Simulation summary

According to r2SCAN with HSE06 band edges, La on Ca's site in scheelite-type CaMoO4 (I41/a) (in the growth that favours it most) (remark: further charges may be stable) has a formation energy (charge +1, Fermi level at VBM) of -3.75 eV and a formation energy (charge 0, Fermi level at VBM) of 0.03 eV.